DFT results

At the r2SCAN+rVV10 level, the reaction OH* + NH3 → NH2* + H2O (surface group's replacement) on (101)-oriented alpha-cristobalite SiO2 with a silanol number of 4.9 OH/nm2 (all single silanols) (cell area 1.63 nm²) shows a final length of the Si-N bond formed in the reaction of 1.72 angstrom.